The (110) surface of Pd4NiIn5 [P4/mmm] (9.1 Å film) was studied in DFT (r2SCAN), where its mean nearest-neighbour distance equals 2.726 angstrom, its film thickness t from the outermost nuclear positions equals 7.169 angstrom and its shortest interatomic distance equals 2.570 angstrom.
The (110) surface of Ag2PbBr4 [C2/m] (12.7 Å film) was studied in SG4 (remark: doubtful: it includes the strain energy of another functional's geometry), where its surface formation energy equals 0.11 J/m².